Compound & Symmetry & Functional & Result \\
\hline
C10H12BrNO2 & P21, no. 4 & r²SCAN+rVV10 & mean net atomic charge of C from Bader analysis 0.27 e; mean net atomic charge of H from Bader analysis 0.10 e; mean net atomic charge of O from Bader analysis -1.22 e; mean net atomic charge of N from Bader analysis -1.32 e; mean net atomic charge of Br from Bader analysis -0.08 e \\
BiInSe3 & Pnma & r²SCAN+rVV10 & Pugh's ductility index (B/G) 2.30; speed of longitudinal sound waves 2.87 km/s; speed of sound (transverse waves) 1.51 km/s; vm 1.69 km/s; characteristic Debye temperature Θ 167 K; minimal lattice thermal conductivity (k_min) 0.36 W/mK \\